Calculated properties

When Ga6Ir7Y4 (Im-3m) is calculated with r2SCAN, the electrons per atom (filled shells, Ga 4p) is 2.2 and the band centre from the Fermi level (filled shells, Ga 4p) is -2.98 eV.
We ran r2SCAN on Mg2Ni2In (Immm) and found that its quadrupole coupling size (Ni) is 4.71 MHz, its highest NQR line (Ni) is 2.40 MHz, its field gradient Vzz (In) is 21.6 ×10²¹ V/m², its field gradient's asymmetry (In) is 0.67, its quadrupole coupling size (In) is 403 MHz and its highest NQR line (In) is 64.6 MHz.
We ran r2SCAN+rVV10 on CeAgCsCl6 (P-31c) and found that its hole mass (in the ab plane) is 20 m_e.
We ran r2SCAN on RuLa2Si3 (Fmmm) and found that its shear modulus is 42.2 GPa, its Young's modulus is 110 GPa, its Poisson ratio is 0.31, its density is 5.88 g/cm³, its hydrostatic bulk modulus is 92.2 GPa and its universal anisotropy index is 1.2.
When CaNiAsN (P4/nmm) is calculated with r2SCAN, the bulk modulus is 113 GPa.
When IrRhCuS4 (Imma) is calculated with r2SCAN, the states at the Fermi level is 0.57 per eV per atom.
When Ti3Hf2Ge4 (P21/c) is calculated with r2SCAN, the states at the Fermi level is 0.60 per eV per atom.
When Ga4Ir2Rh (I4/mmm) is calculated with r2SCAN, the interband ε2 (0.5 eV) is 53, the interband ε2 (0.75 eV) is 63, the interband ε2 (1 eV) is 52, the interband ε2 (1.25 eV) is 18, the interband ε2 (1.5 eV) is 11 and the interband ε2 (2 eV) is 18.
We ran r2SCAN on V3AsN (Cmcm) and found that its quadrupole coupling size (N) is 0.729 MHz and its highest NQR line (N) is 0.558 MHz.
When NpLa3O4Cl4 (P4mm) is calculated with HSE06, the computed least direct gap is 2.94 eV.
We ran HSE06 on NaRb5O2Se (P4/mmm) and found that its computed band gap is 1.7 eV.
We ran r2SCAN on V2GdPrO8 (I-4m2) and found that its electron effective mass is 1.20 electron masses.